Simulation summary

Q: What does r2SCAN meta-GGA give for Mo4Rh3Ir2 [C2/m]?
A: The g(EF) is 0.67 per eV per atom.

Task: estimate the r2SCAN meta-GGA result for BaCaCu2Si2 [P-3m1].
Answer: g(EF) 0.69 per eV per atom

Q: What does r2SCAN meta-GGA give for TiGe2 [Cmcm]?
A: The g(EF) is 0.26 per eV per atom.

Task: estimate the r2SCAN meta-GGA result for Ti2RhPt [P4/mmm].
Answer: g(EF) 0.72 per eV per atom

Task: estimate the r2SCAN meta-GGA result for Pd3PtIn2 [Cmmm].
Answer: g(EF) 0.31 per eV per atom

Q: What does r2SCAN meta-GGA give for Fe2Co4Ge2C [I4/mmm]?
A: The g(EF) is 0.23 per eV per atom.

Task: estimate the r2SCAN meta-GGA result for Ba3Pd4Au4 [I-43m].
Answer: g(EF) 0.15 per eV per atom

Q: What does r2SCAN meta-GGA give for Au3Ga2Bi2 [C2/m]?
A: The g(EF) is 0.25 per eV per atom.

Q: What does r2SCAN meta-GGA give for Y5Cu4Zn [P4/mmm]?
A: The g(EF) is 0.56 per eV per atom.

Q: What does r2SCAN+rVV10 give for CaLa2MgN [P4/mmm]?
A: The g(EF) is 0.84 per eV per atom.

Task: estimate the r2SCAN meta-GGA result for VW6Cr [Cmmm].
Answer: g(EF) 0.43 per eV per atom

Task: estimate the r2SCAN meta-GGA result for Ca2AgSi3 [Fmmm].
Answer: g(EF) 0.13 per eV per atom

Task: estimate the r2SCAN meta-GGA result for LaY3Mg4 [P4/mmm].
Answer: g(EF) 0.96 per eV per atom

Task: estimate the r2SCAN meta-GGA result for MgZrRh [Pnma].
Answer: g(EF) 0.59 per eV per atom

Task: estimate the r2SCAN meta-GGA result for Ba2NiAu [Amm2].
Answer: g(EF) 0.68 per eV per atom

Q: What does r2SCAN meta-GGA give for Hf2NbIn [P4/mmm]?
A: The g(EF) is 0.83 per eV per atom.